Simulation summary

monoclinic Cu$_2$K$_2$S$_4$Th (C2/m) / DFT (r2SCAN) / effective mass of electrons 1.00 m_0
orthorhombic ordered Hf$_{0.5}$Zr$_{0.5}$O$_2$ (Cmmm) / GW (G0W0@r2SCAN) / theoretical band gap 5.8 eV